Simulation summary

Compound, Symmetry, System, Method, Remark, Quadrupole coupling eQVzz/h of ⁹¹Zr [MHz]
monoclinic zirconium(IV) oxide, -, "Os substitutional on Zr (Os_Zr), charge -3, spin 1/2, about C1 symmetry, nucleus: Zr with 7 O at 2.05 to 2.36 Å, 3.65 Å from the atom with the most spin", r2SCAN on HSE06 geometries, not checked against measurements; this charge is never the stable one, 28.8
ordered Hf0.5Zr0.5O2, Pc, "La–F defect pair (La_Hf–F_O), polar orthorhombic phase, Hf and Zr in alternate (001) planes, charge -1, spin 1/2, on the O site with 1 Hf and 2 Zr at a mean 2.11 Å, about C1 symmetry, nucleus: Zr with 7 O at 2.07 to 2.21 Å, 3.31 Å from the atom with the most spin", DD-PBE0 on HSE06 geometries, not checked against measurements, 12.5